{"compound": "cubic CaCu3Ga2Sb2O12", "space_group": "Pn-3", "method": "r2SCAN", "magnetic moment [μB per atom]": 0.15}
{"compound": "cubic ScRh2Bi", "space_group": "Fm-3m", "method": "r2SCAN", "magnetic moment [μB per atom]": 0.16}
{"compound": "tetragonal MnPt12In3", "space_group": "P4/mmm", "method": "r2SCAN", "magnetic moment [μB per atom]": 0.28}
{"compound": "rhombohedral NiGaV3Se8", "space_group": "R3m", "method": "r2SCAN", "magnetic moment [μB per atom]": 0.00}
{"compound": "tetragonal La12YMg3", "space_group": "P4/mmm", "method": "r2SCAN", "magnetic moment [μB per atom]": 0.00}
{"compound": "rhombohedral Ba4RhO6", "space_group": "R-3c", "method": "r2SCAN", "magnetic moment [μB per atom]": 0.00}
{"compound": "Sr3Rh2O7", "space_group": "Ccce", "method": "r2SCAN", "magnetic moment [μB per atom]": 0.17}
{"compound": "monoclinic LiFe2Br6", "space_group": "C2/c", "method": "r2SCAN+U+rVV10", "magnetic moment [μB per atom]": 0.00}
{"compound": "rhombohedral MnNpBr6", "space_group": "R-3", "method": "r2SCAN+U", "magnetic moment [μB per atom]": 1.00}
{"compound": "rhombohedral KCa2PuO6", "space_group": "R3", "method": "r2SCAN+U", "magnetic moment [μB per atom]": 0.10}
{"compound": "rhombohedral Cs4La3PuTe8", "space_group": "R-3m", "method": "r2SCAN+rVV10", "magnetic moment [μB per atom]": 0.31}
{"compound": "Y6ScPd3", "space_group": "Cmc21", "method": "r2SCAN", "magnetic moment [μB per atom]": 0.03}
{"compound": "Co5CuGa4", "space_group": "P4/mmm", "method": "r2SCAN", "magnetic moment [μB per atom]": 0.00}
{"compound": "cubic Y12Fe6Ge", "space_group": "Im-3", "method": "r2SCAN", "magnetic moment [μB per atom]": 0.47}
{"compound": "trigonal CaPuTe2", "space_group": "P-3m1", "method": "r2SCAN+rVV10", "magnetic moment [μB per atom]": 1.47}
{"compound": "monoclinic RhPtCu3", "space_group": "C2/m", "method": "r2SCAN", "magnetic moment [μB per atom]": 0.05}
{"compound": "orthorhombic CrCo2Pd6", "space_group": "Fmmm", "method": "r2SCAN", "magnetic moment [μB per atom]": 0.20}
{"compound": "cubic Ra2NpAmO6", "space_group": "Fm-3m", "method": "r2SCAN", "magnetic moment [μB per atom]": 0.00}
{"compound": "Sr5AuAs2O", "space_group": "Cmc21", "method": "r2SCAN+rVV10", "magnetic moment [μB per atom]": 0.05}
{"compound": "tetragonal Ag2AlSnSe4", "space_group": "I-4", "method": "r2SCAN+rVV10", "magnetic moment [μB per atom]": 0.10}
{"compound": "monoclinic Rb3PaNp2Se6", "space_group": "C2/m", "method": "r2SCAN+rVV10", "magnetic moment [μB per atom]": 0.83}
{"compound": "hexagonal W9CoAl3C3", "space_group": "P63/mmc", "method": "r2SCAN", "magnetic moment [μB per atom]": 0.00}
{"compound": "RbPb2PuCl8", "space_group": "Pmmm", "method": "r2SCAN+rVV10", "magnetic moment [μB per atom]": 0.42}
{"compound": "triclinic Ni2Rh5Ir2", "space_group": "P-1", "method": "r2SCAN", "magnetic moment [μB per atom]": 0.30}